First-principles data

clean Ge(100)-p(2×2) with buckled dimers, C atom (bonded to O and 2 C, and to Ge of the surface) of intact adsorbed acetone, surface coverage 0.78 nm⁻² | PBEsol ΔSCF on r2SCAN+rVV10 geometries (remark: not checked against measurements) | core-level C 1s binding-energy shift (relative to C bonded to O and 2 C in gaseous acetone) -3.69 eV
m-hafnia, F_O, threefold-coordinated O site, +1 charge state | HSE06 (partly with r2SCAN force constants) + T-matrix (remark: not checked against measurements; the defect's scattering is probably a little low; a charged defect's resonance can depend on the cell's size; the host's anharmonic force constants fit less well than usual) | frequency of the lowest phonon-scattering resonance, sharp or broad, determined from scattering phase shifts 6.7 THz